DFT results

formula & symmetry & case & method & remark & result & lab value \\
\hline
CuGaSTe & I2_12_12_1 & ε_biax = -2.4% in the (010) plane & DFT-PBE & doubtful: the gap is so narrow that the bands may be inverted & orientationally averaged effective hole mass (harmonic average) 0.125 mₑ & - \\
silver tantalate & Pm-3m & under biaxial strain of -3% in the (001) plane, other dimensions fixed & CHGNet 0.3.0 (machine-learned potential) & - & strain energy 38.85 meV/atom; mean in-plane normal stress in the tension-positive convention -17.70 GPa & - \\
Ga4TeSe2S & Cm & ε_biax = +2.4% in the (001) plane & DFT-PBEsol & - & average electron effective mass 0.19 mₑ & - \\
BaNi2As2O8 & R-3 & - & PBE+U & - & magnetic moment 0.00 μB per atom & - \\
zinc metastannate & P2/c & ε_biax = -3% in the (001) plane & DFT-r2SCAN & - & atomic volume 10.6 Å^3/atom & - \\
ScTaO4 & Cmc21 & - & DFT-PBEsol & - & formation enthalpy -3.16 eV atom⁻¹ & - \\
HfWN2 & P-6m2 & - & SevenNet-0 (machine-learned potential) & - & Hill-averaged shear modulus GH 73.23 GPa; Hill-averaged Young's modulus 202.4 GPa; elastic stiffness constant C11 411.4 GPa; elastic stiffness constant C12 263.0 GPa; elastic stiffness constant C13 192.8 GPa; elastic stiffness constant C33 453.5 GPa & - \\
indium monosulfide & - & isolated sheet, uniaxial ΔL/L0 = +1.6% along the in-plane direction orthogonal to a shortest lattice vector & HSE06+D3(BJ)-ATM & - & IP 6.94 eV & - \\
SrHfCu10 & P6/mmm & - & DFT (LDA) & without LO-TO splitting & highest-frequency Γ mode without LO–TO splitting 359 1/cm & - \\
MgCd2HgTe4 & Cm & - & HSE06@PBE & - & theoretical lowest direct bandgap 1.323 eV & - \\
Rb2NiTe2 & Immm & +2% [010] uniaxial strain, lateral dimensions fixed & MACE-MPA-0 (machine-learned potential) & - & lowest optical-branch frequency at the BZ center (negative for an imaginary mode) 41.42 1/cm & - \\
CSiGe & Cm & - & GFN1-xTB (tight binding) & - & atomic volume 15.2 Å^3/atom & - \\
NiBNP & P-6m2 & ε_biax = +1.2% in the (0001) plane & DFT (LDA) & doubtful & average Fermi velocity 2.837 10⁵ m/s & - \\
TiTeO4 & Cmmm & - & SevenNet-l3i5 (machine-learned potential) & - & lowest optical-branch frequency at the BZ center (negative for an imaginary mode) -314.3 1/cm & - \\
wurtzite AlAs & P63mc & - & DFT (LDA) & - & theoretical E_gap 1.64 eV & AlAs (F-43m): band gap 2.17 eV (indirect, approximate) \\
Zr2Ti4NbN7 & R-3m & +0.5% biaxial strain in the (0001) plane & r2SCAN+rVV10 & - & near-Fermi-level density of states (DOS, window half-width ≈ 0.4 eV) 0.390 states/eV per atom; strain energy 0.701 meV/atom; mean in-plane normal stress in the tension-positive convention 2.428 GPa & - \\